At the HSE06 level, Li2NiFeO4 in P2/m shows a theoretical band gap of 1.58 eV.
According to r2SCAN+U+rVV10, the cesium iron gold chloride Cs2FeAuCl6 in I4/mmm, #139 has a largest atomic moment of 3.91 μB, a magnetisation of 0.00 T and a lead of parallel spins over the best other order of -115 meV per magnetic atom.
At the r2SCAN level, the Sr-Hg-In compound SrHg5In in I-4m2, #119 shows a density of 10.88 g/cm³, a cohesive energy of 1.17 eV/atom and a states at Fermi level of 0.39 per eV per atom.
In experiments on LiNbO3 (R3c), the optical gap is 3.7 eV (298 K). According to HSE06, the lithium niobium oxide LiNbO3 in P4_2/mnm, #136 has a theoretical band gap of 2.94 eV.
According to r2SCAN, the barium palladium zinc phosphide BaPdZnP2 in I-4m2, #119 has a formation energy of -0.77 eV/atom.
At the r2SCAN level, the yttrium rhodium silicide YRh4Si4 in I4/mmm, #139 shows a formation energy of -0.95 eV/atom.
According to r2SCAN, the calcium gold gallium arsenide CaAu2GaAs in I4mm, #107 has a volume of 20.6 Å³/atom.
At the r2SCAN level, the Zr-Co-Bi compound Zr6CoBi2 in P-62m, #189 shows an energy given off on taking up H2 of 1.62 eV per molecule and a mass that the first step takes up as H2 of 0.46 %.